{"compound": "clean Si(100)-p(2×2) asymmetric-dimer surface after addition of 10.2 Cl/nm²", "system": "one impact of a neutral 25 eV Ar atom, incident along the normal, on a line that passes 1.55 Å from Cl 0.7 Å below the top and 1.81 Å from Cl 1.9 Å below the top, slab at 0 K, depths below the host's highest atom, negative above it", "method": "r2SCAN molecular dynamics", "remark": "one trajectory, not a mean", "instantaneous slab kinetic energy (t = 40.9 fs) [eV]": 6.83, "instantaneous slab kinetic energy (t = 90.7 fs) [eV]": 7.28, "instantaneous slab kinetic energy (t = 196.8 fs) [eV]": 8.32, "instantaneous slab kinetic energy (t = 340.8 fs) [eV]": 6.84, "instantaneous slab kinetic energy (t = 445.8 fs) [eV]": 6.25, "instantaneous slab kinetic energy (t = 487.8 fs) [eV]": 5.75}
{"compound": "bare Pt(111)", "system": "one impact of a neutral 4 eV Xe atom, incident at 45° from the normal, on a line that passes 0.88 Å from Pt at the top and 1.29 Å from Pt at the top, slab at 0 K, depths below the host's highest atom, negative above it", "method": "r2SCAN molecular dynamics", "remark": "one trajectory, not a mean", "instantaneous slab kinetic energy (t = 1.3 fs) [eV]": 0.00, "instantaneous slab kinetic energy (t = 27.2 fs) [eV]": 0.00, "instantaneous slab kinetic energy (t = 53.6 fs) [eV]": 0.00, "instantaneous slab kinetic energy (t = 80.2 fs) [eV]": 0.00, "instantaneous slab kinetic energy (t = 107.6 fs) [eV]": 0.02, "instantaneous slab kinetic energy (t = 137.2 fs) [eV]": 0.20}
{"compound": "bare W(100) surface", "system": "one impact of a neutral 25 eV He atom, target at 0 K, bombarded at normal incidence, line of incidence 1.18 Å from W in the surface plane and 1.37 Å from W 1.5 Å beneath it, depth zero at the highest host atom, negative on the vacuum side", "method": "r2SCAN molecular dynamics", "remark": "one trajectory, not a mean", "instantaneous slab kinetic energy (t = 53.3 fs) [eV]": 2.30, "instantaneous slab kinetic energy (t = 94 fs) [eV]": 1.86, "instantaneous slab kinetic energy (t = 136 fs) [eV]": 1.53}